Computed values

PBE0-D3(BJ)//ωB97X-D3(BJ) gives the reactant adduct in the vapor-phase protolysis step ZrF<sub>4</sub> + HCOOH → Zr(HCOO)F<sub>3</sub> + HF (S = 0) (remark: not checked against measurements) an enthalpy at 298 K relative to the separated reactants of -86.2 kJ/mol. PBEsol at r2SCAN's lattice gives interstitial C in 4H-SiC (P63mc) (4H polytype, charge 0, Cs symmetry, local vibrational mode: the 3rd highest of 4, mostly of atoms other than the defect's C) (remark: the ground state's spin is unsure) a harmonic wavenumber of 993 cm-1. HSE predicts that wz-BeO with a cation-site Mg concentration of 41.7% (zero stress, single Be<sub>28</sub>Mg<sub>20</sub>O<sub>48</sub> SQS, monodomain state) (remark: not checked against measurements; uncertain, as one strain is very soft) has a piezoelectric constant d33 of 17.4 pm/V, a piezoelectric constant d31 of -7.6 pm/V and a piezoelectric constant d15 of -1.2 pm/V. LDA predicts that strontium-doped HfO<sub>2</sub> in the polar Pca2_1 phase, Sr on 3.12% of cation sites with compensating V_O on 1.56% of O sites ((111) film with ε<sub>xx</sub> = ε<sub>yy</sub> = +3% in the film plane, one quasirandom Hf<sub>31</sub>SrO<sub>63</sub> supercell, monodomain, index 1 for the long axis, index 3 for the polarization direction relative to fluorite) (remark: not checked against measurements; functionals disagree widely) has a piezoelectric constant d33,f of a clamped film (along its normal) of 4.31 pm/V. r2SCAN+rVV10 predicts that a tetragonal KNbO<sub>3</sub>(001) thin film (space group P4mm) with rhodium (001) top and bottom electrodes shorted together (17 cation planes thick, ending in NbO2, fcc Rh strained to fit the film, abrupt single-domain model, planes counted from the interface that the polarization points away from) (remark: not checked against measurements) has a mean cation Bader charge in cation plane 13 of 2.85 e, a mean cation Bader charge in cation plane 14 of 0.83 e, a mean cation Bader charge in cation plane 15 of 2.84 e, a mean cation Bader charge in cation plane 16 of 0.83 e and a mean cation Bader charge in cation plane 17 of 2.44 e. CCSD(T)//ωB97X-D3(BJ) predicts that the gas-phase dissociation AlMe3(OH2) → AlMe2(OH2) + CH3 (remark: not checked against measurements) has a bond dissociation energy at 0 K of 3.67 eV. scalar-relativistic LDA predicts that the sodium–rhodium neutral-atom pair in isolation (lowest state found, E(AB) − E(A) − E(B)) (remark: not checked against measurements) has an interaction energy (0.2 Å apart) of 9160.2 eV, an interaction energy (0.25 Å apart) of 5626.5 eV, an interaction energy (0.3 Å apart) of 3666.4 eV, an interaction energy (0.35 Å apart) of 2523.0 eV, an interaction energy (0.4 Å apart) of 1810.9 eV and an interaction energy (0.45 Å apart) of 1319.7 eV. r2SCAN-D4//PBE0-D3(BJ) gives the gas-phase reaction InMe2 → InMe + Me (remark: not checked against measurements) a bond dissociation enthalpy at 298 K of 107.8 kJ/mol. TASK on r2SCAN+rVV10 geometries gives a shorted capacitor of wurtzite Al0.67Sc0.33N (0001) between Hf(0001) electrodes (8 cation planes thick, ordered alloy with zigzag chains of the rarer cation, hcp Hf strained to fit the film, single domain) (remark: not checked against measurements; an interface reacted; a band edge is near the Fermi level in r2SCAN+rVV10, so carriers may spill into the film) an out-of-plane electric field in the film (negative if it opposes the polarization) of 4.7 MV/cm. r2SCAN+rVV10 predicts that ruthenium cluster (n = 2) on a bare AlN(10-10) substrate (energetically preferred flat adsorption geometry) has a shortest Ru-Ru distance within the cluster of 2.27 Å, a shortest distance to a surface N atom of 2.00 Å, a net Bader charge on the cluster of -0.44 e, a net Hirshfeld spin moment on the cluster of 2.0 μB and an adhesion energy against the free cluster frozen in this shape (positive if bound) of 5.23 eV. r²SCAN predicts that S replacing Al at the coincidence heterointerface of RuAl(110) and the Ta-terminated (0001) face of WC-prototype TaN (lowest-energy site, one solute atom per 1.51 nm², 6:10 surface unit cell match, twist angle 24.7°, TaN strain 1.6% and -0.5%) (remark: an idealized interface, with no sites tried inside the TaN) has a shortest S-Ru distance from the solute of 2.25 Å, a shortest S-Ta distance from the solute of 2.47 Å, a shortest S-Al distance from the solute of 2.83 Å, a Bader charge of the S solute of -0.77 e and a Voronoi volume of the S solute of 12.7 Å³. transition-state theory on r2SCAN+rVV10 gives the reaction Ge2H6(g) → GeH3* + GeH3* (dissociative adsorption) at the two atoms of one dimer (bare Ge and bare Ge) on Si<sub>0.75</sub>Ge<sub>0.25</sub>(001) 2×1 surface with spectator H adatoms away from the reaction site, its in-plane lattice fixed to that of Si (−1.0% strain) (2.36 nm² surface cell) (remark: this method missed its lab check on barriers; one random arrangement of the alloy) a log10 of the rate constant of crossing the barrier in s⁻¹ (from the adsorbed state, 800 °C) of 8.7 and a log10 of the rate constant of crossing the barrier in s⁻¹ (from the adsorbed state, 1000 °C) of 9.3. PBE0-D3(BJ)//ωB97X-D3(BJ) gives electron-impact dissociative attachment of BH<sub>3</sub>(AsH<sub>3</sub>) gas forming BH<sub>2</sub>(AsH<sub>3</sub>) and H⁻ (remark: not checked against measurements) a thermochemical threshold energy at 0 K of 3.31 eV. transition-state theory on rev-vdW-DF2//r2SCAN+rVV10 gives the reaction O-H* + Ru(EtCp)2 → O-Ru(EtCp)* + EtCpH (Ru(EtCp)2 = bis(ethylcyclopentadienyl)ruthenium) at a full inhibitor layer of pivalic acid (bound by tBuCOOH + OH* → C5H9O2* + H2O; 0.7 per nm²) on methylated amorphous SiO2 (a model of SiOCH), with 2.8 Si-CH3 and 1.4 OH per nm² (1.45 nm² cell, gas at 10 Pa) (remark: not checked against measurements; one patch of a glass that a learned potential made; the slab may have a lower form; with estimated vibrations) a Arrhenius activation energy of the reaction from the adsorbed state (250 °C) of 2.35 eV, a log10 of the rate constant of the reaction from the adsorbed state in s⁻¹ (250 °C) of -9.5, a log10 of the reverse rate constant in s⁻¹ (250 °C) of 7.3, a Arrhenius activation energy of desorption of the gaseous product (250 °C) of 1.26 eV, a log10 of the rate constant of desorption of the gaseous product in s⁻¹ (250 °C) of 7.1 and a log10 of the reaction probability per collision (250 °C) of -22.6. transition-state theory with Eckart tunneling on PW6B95-D3(BJ)//ωB97X-D3(BJ) predicts that the gas-phase reaction MoO2Br2 + SiH3OSiOSiH3 → MoO2(SiBr(OSiH3)2)Br (second reactant: a molecular model of a twofold Si, which is a silylene; surface modeled: silica) (remark: not checked against measurements; in ωB97M-V at 300 °C it's limited by collisions, so only an upper bound; overstated, as the saddle lies below the reactants) has a log10 of the rate constant in cm³ molecule⁻¹ s⁻¹ (100 °C, high-pressure limit) of -9.6, a log10 of the rate constant in cm³ molecule⁻¹ s⁻¹ (200 °C, high-pressure limit) of -9.6, a log10 of the rate constant in cm³ molecule⁻¹ s⁻¹ (300 °C, high-pressure limit) of -9.5 and a log10 of the rate constant in cm³ molecule⁻¹ s⁻¹ (400 °C, high-pressure limit) of -9.5. PBE0-D3(BJ)/SMD//B3LYP-D4 with no outer waters predicts that the aqueous conversion of [Zr(C2H5O7P2)(OH)(H2O)4] (dodecahedral, singlet, ligand bound by 3 phosphoryl O, protonated at alcohol O and phosphoryl O) to [Zr(C2H6O7P2)(OH)2(H2O)2] (octahedral, singlet, ligand bound by 2 phosphoryl O, protonated at alcohol O and phosphoryl O ×2) (balanced by liquid water; ligand, in any protonation state: 1-hydroxyethane-1,1-diphosphonate) (remark: not checked against measurements) has a standard Gibbs energy change at 25 °C of -19.4 kJ/mol.